Computed values

Compound; Space group; Case; Method; Remark; Result
IrPt; R-3m; Au substituting for Pt, 1 in 16; PBEsol; -; density of states within about 0.4 eV of the Fermi energy 1.279 states/eV per atom
AsIn2N; R3m; -; PBEsol; -; density of states within about 0.4 eV of the Fermi energy 0.189 states/eV per atom
HfO6RuSr2; I4/m; N_O center (6-fold site), doped with 16.7% nitrogen; PBEsol; doubtful; density of states within about 0.4 eV of the Fermi energy 0.363 states/eV per atom
CoFe5Pd3Rh; P4mm; -; PBE; -; "density of states within about 0.4 eV of the Fermi energy 0.954 states/eV per atom; spin polarisation of the electronic states near the Fermi level -45.95 %; maximum spin magnetic moment on a single atom 3.050 Bohr magnetons; energy relative to the composition-weighted average of Fe5Co2Pd3 and Fe5Rh2Pd3 in their P4/mmm forms -0.801 meV/atom"
Mo6Ti; P-1; neutral C_i center, supercell size: 28 atoms; r²SCAN+D3(BJ)-ATM; -; density of states within about 0.4 eV of the Fermi energy 0.577 states/eV per atom
B2CSiZn; Pmn21; -; LDA; -; density of states within about 0.4 eV of the Fermi energy 0.128 states/eV per atom
TiMoN2; C2/m; neutral Mo vacancy (site 3 of 3), 32-atom cell; PBEsol; -; density of states within about 0.4 eV of the Fermi energy 0.429 states/eV per atom
χ-Co3W; -; Mo_W center, 1 out of 6; PBE; doubtful: the average over energy may be far from the value at the Fermi level itself, and can even change the other way; "density of states within about 0.4 eV of the Fermi energy 0.859 states/eV per atom; spin polarisation of the electronic states near the Fermi level -6.65 %"
Heusler Ag2LiSn; Fm-3m; -; PBE+rVV10L; -; density of states within about 0.4 eV of the Fermi energy 0.246 states/eV per atom
Ta2Ag; Cmmm; neutral Ta vacancy (14-fold site), 36-atom cell; PBE; -; density of states within about 0.4 eV of the Fermi energy 0.933 states/eV per atom
BiCu2Sn; P-6m2; neutral Bi_Sn center, supercell size: 32 atoms; PBEsol; -; density of states within about 0.4 eV of the Fermi energy 0.366 states/eV per atom
FePd; R-3m; Au_Pd center, 1 out of 16; PBE; -; "density of states within about 0.4 eV of the Fermi energy 0.966 states/eV per atom; spin polarisation of the electronic states near the Fermi level -65.37 %; total spin magnetic moment of the cell 50.31 Bohr magnetons; maximum spin magnetic moment on a single atom 2.915 Bohr magnetons"
S3SeTaW; P3m1; -; PBE+D3(BJ); doubtful; density of states within about 0.4 eV of the Fermi energy 0.340 states/eV per atom
C2HfTa; R-3m; Cl_C center, doped with 12.5% chlorine; PW91; -; density of states within about 0.4 eV of the Fermi energy 0.211 states/eV per atom
BiO2Y2; I4/mmm; -; PBE; -; density of states within about 0.4 eV of the Fermi energy 0.126 states/eV per atom
LiS6Ti3; P-3m1; Zr_Ti center (site 1 of 2), 1 out of 12; PBE+D3(BJ); -; density of states within about 0.4 eV of the Fermi energy 0.349 states/eV per atom